reaction Al(EtCp)(CH3)2* → Al(EtCp)(CH3)* + CH3* on Al/Ni-terminated NiAl(110) by rev-vdW-DF2 (remark: this method puts whole depositions too far uphill) -> reaction energy E_rxn, non-interacting separate adsorbates -0.01 eV
elementary step AlCl₂I* + * → AlClI* + Cl* on θ-CuAl₂(001) with Al termination by optB88-vdW//rev-vdW-DF2 (remark: this method puts whole depositions too far uphill) -> reaction energy E_rxn, non-interacting separate adsorbates 0.04 eV